{"formula": "RbCaIrH6", "sg": "P63mc", "xc": "r2SCAN", "ρ_calc [g/cc]": 4.30, "ΔE vs. competing phases [meV/atom]": 19, "cohesion energy [eV atom⁻¹]": 3.22}
{"formula": "Cs2Tl2V2O7", "sg": "P-3m1", "xc": "r2SCAN", "ρ_calc [g/cc]": 5.56, "ΔE vs. competing phases [meV/atom]": -27, "cohesion energy [eV atom⁻¹]": 4.88}
{"formula": "NaAuSe", "sg": "Pnma", "xc": "r²SCAN+rVV10", "ρ_calc [g/cc]": 6.68, "ΔE vs. competing phases [meV/atom]": 14, "cohesion energy [eV atom⁻¹]": 3.23}
{"formula": "RaCu2", "sg": "P6/mmm", "xc": "r2SCAN", "ρ_calc [g/cc]": 7.51, "ΔE vs. competing phases [meV/atom]": 96, "cohesion energy [eV atom⁻¹]": 2.99, "N(EF) [per eV per atom]": 0.43}
{"formula": "Sr2MgSi", "sg": "P4/nmm", "xc": "r2SCAN", "ρ_calc [g/cc]": 2.83, "ΔE vs. competing phases [meV/atom]": 45, "cohesion energy [eV atom⁻¹]": 2.83, "N(EF) [per eV per atom]": 0.44}
{"formula": "NaAsSe2", "sg": "P2/c", "xc": "r2SCAN", "ρ_calc [g/cc]": 4.34, "cohesion energy [eV atom⁻¹]": 2.83}
{"formula": "Li3Sc3AlGe2", "sg": "P-62m", "xc": "r2SCAN", "ρ_calc [g/cc]": 3.35, "ΔE vs. competing phases [meV/atom]": 31, "cohesion energy [eV atom⁻¹]": 3.70, "N(EF) [per eV per atom]": 0.18}
{"formula": "CuHgS2", "sg": "I-42d", "xc": "r2SCAN", "ρ_calc [g/cc]": 6.43, "ΔE vs. competing phases [meV/atom]": 53, "N(EF) [per eV per atom]": 0.69}
{"formula": "SbSBr", "sg": "Pnma", "measured": "density = 4.94 g/cm³ (298 K, X-ray)", "xc": "r²SCAN+rVV10", "ρ_calc [g/cc]": 4.83, "ΔE vs. competing phases [meV/atom]": -46, "cohesion energy [eV atom⁻¹]": 2.97}
{"formula": "BaAg2Tl", "sg": "P63/mmc", "xc": "r2SCAN", "ρ_calc [g/cc]": 7.90, "ΔE vs. competing phases [meV/atom]": 109, "cohesion energy [eV atom⁻¹]": 2.67, "N(EF) [per eV per atom]": 0.50}
{"formula": "Zr3O4F4", "sg": "P-43m", "xc": "r2SCAN", "ρ_calc [g/cc]": 5.37, "ΔE vs. competing phases [meV/atom]": 90, "cohesion energy [eV atom⁻¹]": 6.69}
{"formula": "ZnSb2", "sg": "P43212", "xc": "r²SCAN+rVV10", "ρ_calc [g/cc]": 6.37, "cohesion energy [eV atom⁻¹]": 2.41}
{"formula": "Ba2TiSnO6", "sg": "P4mm", "xc": "r2SCAN", "ρ_calc [g/cc]": 6.58, "ΔE vs. competing phases [meV/atom]": -2, "cohesion energy [eV atom⁻¹]": 5.85}
{"formula": "Ta4CoSi", "sg": "P4/mcc", "xc": "r²SCAN+rVV10", "ρ_calc [g/cc]": 14.32, "cohesion energy [eV atom⁻¹]": 7.61, "N(EF) [per eV per atom]": 0.71}
{"formula": "Ba2RhGe", "sg": "P4/nmm", "xc": "r2SCAN", "ρ_calc [g/cc]": 4.91, "cohesion energy [eV atom⁻¹]": 3.92, "N(EF) [per eV per atom]": 0.44}
{"formula": "NiGeS", "sg": "Pmn21", "xc": "r2SCAN", "ρ_calc [g/cc]": 5.97, "cohesion energy [eV atom⁻¹]": 4.24, "N(EF) [per eV per atom]": 0.141}
{"formula": "AcScO3", "sg": "R-3c", "xc": "r2SCAN", "ρ_calc [g/cc]": 7.67, "ΔE vs. competing phases [meV/atom]": 7, "cohesion energy [eV atom⁻¹]": 7.03}
{"formula": "BaN2", "sg": "C2/c", "xc": "r²SCAN+rVV10", "ρ_calc [g/cc]": 5.04}
{"formula": "La3Hf2N6", "sg": "I4/mmm", "xc": "PBEsol", "ρ_calc [g/cc]": 8.28, "N(EF) [per eV per atom]": 0.41}
{"formula": "BiTeBr", "sg": "Pnma", "measured": "BiTeBr (P3m1): density = 6.65 g/cm³", "xc": "r²SCAN+rVV10", "ρ_calc [g/cc]": 6.72, "ΔE vs. competing phases [meV/atom]": 61, "cohesion energy [eV atom⁻¹]": 2.66}
{"formula": "CaPb3F8", "sg": "Pm-3m", "xc": "r2SCAN", "ρ_calc [g/cc]": 6.91, "ΔE vs. competing phases [meV/atom]": 14, "cohesion energy [eV atom⁻¹]": 4.43}
{"formula": "MgGa2", "sg": "Fd-3m", "xc": "r2SCAN", "ρ_calc [g/cc]": 4.93, "cohesion energy [eV atom⁻¹]": 2.50, "N(EF) [per eV per atom]": 0.319}
{"formula": "KSrP", "sg": "P4/nmm", "xc": "r²SCAN+rVV10", "ρ_calc [g/cc]": 2.47, "ΔE vs. competing phases [meV/atom]": 60, "cohesion energy [eV atom⁻¹]": 3.01}
{"formula": "LiSi2P5", "sg": "P21/m", "xc": "r²SCAN+rVV10", "ρ_calc [g/cc]": 2.26, "ΔE vs. competing phases [meV/atom]": 48, "cohesion energy [eV atom⁻¹]": 3.88}
{"formula": "CaPtRh2O6", "sg": "Cmcm", "xc": "r2SCAN", "ρ_calc [g/cc]": 6.80, "cohesion energy [eV atom⁻¹]": 4.89}
{"formula": "Cs2CeI6", "sg": "Fm-3m", "xc": "r²SCAN+rVV10", "ρ_calc [g/cc]": 4.70, "ΔE vs. competing phases [meV/atom]": -12, "cohesion energy [eV atom⁻¹]": 3.20}
{"formula": "RbMg4Bi2Te", "sg": "P4/mmm", "xc": "r²SCAN+rVV10", "ρ_calc [g/cc]": 4.66, "cohesion energy [eV atom⁻¹]": 2.42, "N(EF) [per eV per atom]": 0.203}
{"formula": "Sn7S8", "sg": "Fm-3m", "xc": "r²SCAN+rVV10", "ρ_calc [g/cc]": 4.82, "ΔE vs. competing phases [meV/atom]": 103, "cohesion energy [eV atom⁻¹]": 3.68, "N(EF) [per eV per atom]": 0.16}
{"formula": "Na3AuN4", "sg": "P4/mmm", "xc": "r2SCAN", "ρ_calc [g/cc]": 4.71, "cohesion energy [eV atom⁻¹]": 3.37, "N(EF) [per eV per atom]": 0.459}
{"formula": "Li2MgGeO4", "sg": "C2/m", "xc": "r2SCAN", "ρ_calc [g/cc]": 4.20, "ΔE vs. competing phases [meV/atom]": 42, "cohesion energy [eV atom⁻¹]": 4.81}
{"formula": "NaPbP", "sg": "P63mc", "xc": "r²SCAN+rVV10", "ρ_calc [g/cc]": 5.45, "ΔE vs. competing phases [meV/atom]": 27, "cohesion energy [eV atom⁻¹]": 2.91}
{"formula": "Na3VO3S", "sg": "R3c", "xc": "r²SCAN+rVV10", "ρ_calc [g/cc]": 2.66, "ΔE vs. competing phases [meV/atom]": -12, "cohesion energy [eV atom⁻¹]": 4.61}